DFT results

Mn₂TeSe in #166; DFT-PBEsol; atomic volume 20.4 A^3/atom
NbAlN in #129; PET-MAD-S 1.6 (machine-learned potential); atomic volume 13.2 A^3/atom